[r²SCAN+rVV10] tetragonal BiMgSbO6 [P-421m, #113]: G = 87 GPa, Young's modulus E = 224 GPa
[DFT (r2SCAN)] monoclinic YCuMg3S5 [C2/m, #12]: G = 38 GPa, Young's modulus E = 98 GPa
[DFT (r2SCAN)] monoclinic Zr5Ge3Te [C2/c, #15], (100) surface: workfunction = 3.82 eV
[DFT (r2SCAN)] CaBAsO5 [C2/c], (110) surface: γ_surf = 0.65 J m-2